Computed values

| Crystal | Space group | Method | dω/dP of the highest-frequency phonon [cm-1/GPa] | γ_i of the highest-frequency mode | Minimum mode Grüneisen parameter for frequencies at or above 50 cm-1 | K_0 [GPa] |
|---|---|---|---|---|---|---|
| Ga4As3N | P-43m | r2SCAN | 8.4 | 1.68 | -0.9 | 88 |
| Lu2Cs3Cl9 | R-3c | r2SCAN+rVV10 | 8.8 | 0.54 | 0.3 | 18 |